* amorphous multicomponent oxide with In, Ga and Zn cations in a mole ratio of 1:3:2, O atom (bonded to 3 Ga; 2.71 Å from the defect) at interstitial H (charge +1; as a hydroxyl; nearest metals Ga at 2.4 Å, Zn at 2.5 Å, Ga at 2.9 Å, In at 3.0 Å and In at 3.0 Å): r2SCAN (remark: not checked against measurements; a learned potential made the glass; without the cell's charged background, about 0.2 eV higher per unit of positive charge; with the core hole its sign may differ) O 1s binding energy shift in the initial-state approximation, relative to the O mean in the pristine film 0.73 eV, initial-state O 1s core-level shift (CLS) from the same atom's binding energy in the pristine structure 0.27 eV
* Al₂O₃ on Si(001) with an interfacial SiO₂ layer, O atom (bonded to 4 Al at 1.77 to 2.02 Å; 2.7 Å into the amorphous Al2O3 from the SiO2/Al2O3 interface nearest the channel's lower face) in a stack: HSE06 (remark: one small model of the interface) net charge on O from ground-state IAO population analysis -0.88 e
* gas-phase reaction Sc(OiPr)3 → Sc(OH)(OiPr)2 + propene: ωB97M(2)//PBE0-D3(BJ) (remark: not checked against measurements) ΔH‡ (298 K), one step 275.6 kJ mol⁻¹
* amorphous InGaZnO4 of low density (5.53 g/cm³), Ga atom (neighbours O at 1.80, 1.82 and 1.85 Å; nearest metal In at 2.99 Å; 2.03 Å from the defect) at an O vacancy (charge +1; the missing O was bonded to 3 In and 1 Ga; nearest metals In at 1.7 Å, Ga at 2.0 Å, In at 2.5 Å, In at 2.5 Å and Zn at 3.3 Å): LAK on r²SCAN geometries (remark: not checked against measurements; a learned potential made the glass; the isotropic part lacks core polarization; this form is never the stable one in HSE06) Ga-69 isotropic HFCC 667 MHz, principal value of A(⁶⁹Ga) with the smallest magnitude 616 MHz, intermediate-magnitude principal value of the ⁶⁹Ga hyperfine tensor 621 MHz, ⁶⁹Ga hyperfine tensor eigenvalue of greatest magnitude 764 MHz
* the reaction BCl2* → BCl* + Cl* on Ru(0001) precovered with 23.6 B per nm², 1.02 nm² cell: r²SCAN+rVV10//rev-vdW-DF2 (remark: the same calculation in rev-vdW-DF2 missed its lab check on clean surfaces' barriers; the surface itself rearranges; the layer has a lower arrangement that the search missed; the barrier may be too high, as the path starts above the reactants' lowest state; the layer rearranges into a lower form than its reference; the search may have missed a lower arrangement of the layer) reverse barrier height, Eb,rev, from products at infinite separation on the surface 1.22 eV
* gaseous AlHEt2, name: diethylhydridoaluminium: ωB97M-V//ωB97X-D3(BJ) C 2p weight in the hole orbital created by vertical ionization 72 %, H 1s weight in the hole orbital created by vertical ionization 13 %, Al 3p weight in the hole orbital created by vertical ionization 9 %, r_rms of the orbital vacated on vertical ionisation 2.1 angstrom
* gaseous B2Cl4, name: diboron tetrachloride: ωB97M-V//ωB97X-D3(BJ) weight of B-centered 2p orbitals in the relaxed anion's excess-electron orbital 52 %, weight of Cl-centered 3p orbitals in the relaxed anion's excess-electron orbital 28 %, fraction of the relaxed anion's excess-electron orbital outside the occupied free-atom shells 21 %, root-mean-square (RMS) radius of the orbital occupied by the extra electron in the geometry-optimized anion 1.9 angstrom
* amorphous multicomponent oxide with In, Ga and Zn cations in a mole ratio of 1:1:2, Zn atom (bonded to 4 O; 3.30 Å from the defect) at an O vacancy holding one H (charge -1; as H on metal; the missing O was bonded to 2 In and 2 Zn; nearest metals In at 1.7 Å, Zn at 1.9 Å, Zn at 2.0 Å, Zn at 2.6 Å and Zn at 3.3 Å): LAK on r²SCAN geometries (remark: such values missed their lab check; a learned potential made the glass; it may ionize in a larger cell; metals trap two of the electrons, and in HSE06 such forms are almost never as stable as charge +1; includes a lasting rearrangement of the glass) C_Q(⁶⁷Zn) -9.2 MHz
* the gas-phase reaction Mo(NtBu)2(OiPr)2 → Mo(NtBu)2(OH)(OiPr) + propene: transition-state theory on r²SCAN-D4//PBE0-D3(BJ) (remark: not checked against measurements) log10 of the high-pressure-limit rate constant in s⁻¹ at 200 °C -10.5, log10 of the high-pressure-limit rate constant in s⁻¹ at 300 °C -6.2, log10 of the high-pressure-limit rate constant in s⁻¹ at 400 °C -3.2
* SiF/PtSi(011), Si-terminated (axes b < a < c), 1.58 nm² cell: optB88-vdW//rev-vdW-DF2 (remark: not checked against measurements; lies above a mixture of thinner and denser layers in rev-vdW-DF2) average formation energy per adsorbate at a coverage of 5.1 nm⁻², relative to gas-phase HF, SiH₄ and H₂ -1.50 eV
* C₂H₆ adsorbed on the Ir(211) surface: optB88-vdW//rev-vdW-DF2 (remark: the same calculation in rev-vdW-DF2 missed its lab check on binding energies) adsorption free energy in the harmonic approximation at 200 °C and 10 Pa 0.60 eV, adsorption free energy in the harmonic approximation at 300 °C and 10 Pa 0.81 eV, adsorption free energy in the harmonic approximation at 400 °C and 10 Pa 1.01 eV
* HF/a-HfO₂ at 6.7 HF adsorbed per nm², with 6.7 OH per nm² before adsorption, reaction HF(g) → HF(surface, split or whole), 1.20 nm² cell: rev-vdW-DF2//r²SCAN+rVV10 (remark: not checked against measurements; a rebuilt layer, which a real surface needn't reach; one patch of a glass that a learned potential made) average ΔE of reaction over the coverage range from zero to the present coverage -1.28 eV, incremental reaction energy, averaged from 5.0 per nm² up to this coverage -1.21 eV